Computed values

Formula; Case; Method; Remark; Result
interstitial hydrogen in low-density amorphous InGaZnO₄ (5.24 g/cm³); 168-atom model no. 4; HSE06 + transition-state theory with r2SCAN prefactors; "a learned potential made the glass; the activation energy is too high, to judge by measurements"; "activation energy for defect diffusion (charge +1, 100–400 °C) 1.21 eV; log₁₀(D₀ / cm² s⁻¹) for charge state +1, 100–400 °C -2.5"
V_O in a-In₂O₃; 180-atom model no. 4; HISS + transition-state theory with r2SCAN prefactors; "a learned potential made the glass; not checked against measurements; the highest saddle's energy is only estimated"; "activation energy for defect diffusion (charge +2, 100–400 °C) 1.40 eV; log₁₀(D₀ / cm² s⁻¹) for charge state +2, 100–400 °C -1.5"
an O vacancy in amorphous In-Ga-Zn oxide (In:Ga:Zn = 2:1:2); 161-atom sample no. 1; HSE06 (relaxed in HSE06) + transition-state theory with r2SCAN prefactors; "a learned potential made the glass; not checked against measurements; corrected for the glass's own relaxation"; "activation energy for defect diffusion (charge +2, 100–400 °C) 1.20 eV; log₁₀(D₀ / cm² s⁻¹) for charge state +2, 100–400 °C -2.3"
H_i defect in amorphous In-Zn oxide, cation ratio In:Zn = 1:1; 162-atom model no. 5; HISS + transition-state theory with r2SCAN prefactors; "a learned potential made the glass; the activation energy is too high, to judge by measurements"; "activation energy for defect diffusion (charge +1, 100–400 °C) 1.28 eV; log₁₀(D₀ / cm² s⁻¹) for charge state +1, 100–400 °C -1.0"
V_O defect in amorphous In-Ga oxide, In/Ga = 3/1; 180-atom model no. 3; HISS + transition-state theory with r2SCAN prefactors; "a learned potential made the glass; not checked against measurements"; "activation energy for defect diffusion (charge +2, 100–400 °C) 1.40 eV; log₁₀(D₀ / cm² s⁻¹) for charge state +2, 100–400 °C -0.7"
interstitial H in a non-crystalline In-Ga-Zn mixed oxide (In:Ga:Zn = 2:1:1 by moles of metal); averaged over samples; r2SCAN + transition-state theory; "a learned potential made the glass; the activation energy is too high, to judge by measurements"; activation energy for defect diffusion (charge +1, 100–400 °C) 1.24 eV
oxygen vacancy in 3:1:2 amorphous In-Ga-Zn oxide (In:Ga:Zn cation ratio); 168-atom model no. 3; HSE06 (relaxed in HSE06) + transition-state theory with r2SCAN prefactors; "a learned potential made the glass; not checked against measurements; corrected for the glass's own relaxation"; "activation energy for defect diffusion (charge +2, 100–400 °C) 1.44 eV; log₁₀(D₀ / cm² s⁻¹) for charge state +2, 100–400 °C -1.0"
oxygen vacancy in 4:1:1 amorphous In-Ga-Zn oxide (In:Ga:Zn cation ratio); 174-atom model no. 5; HISS + transition-state theory with r2SCAN prefactors; "a learned potential made the glass; not checked against measurements; a lower path may be missing"; "activation energy for defect diffusion (charge +2, 100–400 °C) 1.72 eV; log₁₀(D₀ / cm² s⁻¹) for charge state +2, 100–400 °C -0.7"
H_i defect in amorphous In-Zn oxide, cation ratio In:Zn = 1:5; 150-atom model no. 5; r2SCAN + transition-state theory; "a learned potential made the glass; the activation energy is too high, to judge by measurements"; "activation energy for defect diffusion (charge +1, 100–400 °C) 1.15 eV; log₁₀(D₀ / cm² s⁻¹) for charge state +1, 100–400 °C -0.5"
interstitial H in amorphous In-Ga-Zn oxide (In:Ga:Zn = 3:1:1); 168-atom sample no. 5; r2SCAN + transition-state theory; "a learned potential made the glass; the activation energy is too high, to judge by measurements"; "activation energy for defect diffusion (charge +1, 100–400 °C) 1.27 eV; log₁₀(D₀ / cm² s⁻¹) for charge state +1, 100–400 °C -0.6"
an O vacancy in amorphous In-Ga oxide (In:Ga = 1:1); 180-atom sample no. 4; DD-PBE0 + transition-state theory with r2SCAN prefactors; "a learned potential made the glass; not checked against measurements; corrected for the glass's own relaxation"; "activation energy for defect diffusion (charge +2, 100–400 °C) 1.64 eV; log₁₀(D₀ / cm² s⁻¹) for charge state +2, 100–400 °C -0.8"
interstitial H in a non-crystalline In-Ga-Zn mixed oxide (In:Ga:Zn = 3:2:1 by moles of metal); 174-atom model no. 4; r2SCAN + transition-state theory; "a learned potential made the glass; the activation energy is too high, to judge by measurements"; "activation energy for defect diffusion (charge +1, 100–400 °C) 1.08 eV; log₁₀(D₀ / cm² s⁻¹) for charge state +1, 100–400 °C -2.4"
oxygen vacancy in 5:1:6 amorphous In-Ga-Zn oxide (In:Ga:Zn cation ratio); 162-atom model no. 2; r2SCAN + transition-state theory; "a learned potential made the glass; not checked against measurements; corrected for the glass's own relaxation"; "activation energy for defect diffusion (charge +2, 100–400 °C) 1.39 eV; log₁₀(D₀ / cm² s⁻¹) for charge state +2, 100–400 °C -0.2"
interstitial H in a non-crystalline In-Ga-Zn mixed oxide (In:Ga:Zn = 2:1:3 by moles of metal); 162-atom model no. 2; DD-PBE0 + transition-state theory with r2SCAN prefactors; "a learned potential made the glass; the activation energy is too high, to judge by measurements"; "activation energy for defect diffusion (charge +1, 100–400 °C) 1.14 eV; log₁₀(D₀ / cm² s⁻¹) for charge state +1, 100–400 °C -1.2"
interstitial H in a non-crystalline In-Ga-Zn mixed oxide (In:Ga:Zn = 2:3:1 by moles of metal); 174-atom model no. 8; HSE06 + transition-state theory with r2SCAN prefactors; "a learned potential made the glass; the activation energy is too high, to judge by measurements"; "activation energy for defect diffusion (charge +1, 100–400 °C) 1.27 eV; log₁₀(D₀ / cm² s⁻¹) for charge state +1, 100–400 °C -1.5"
oxygen vacancy in 1:2:1 amorphous In-Ga-Zn oxide (In:Ga:Zn cation ratio); 171-atom model no. 3; DD-PBE0 + transition-state theory with r2SCAN prefactors; "a learned potential made the glass; not checked against measurements; the highest saddle's energy is only estimated; corrected for the glass's own relaxation"; "activation energy for defect diffusion (charge +2, 100–400 °C) 1.57 eV; log₁₀(D₀ / cm² s⁻¹) for charge state +2, 100–400 °C -1.9"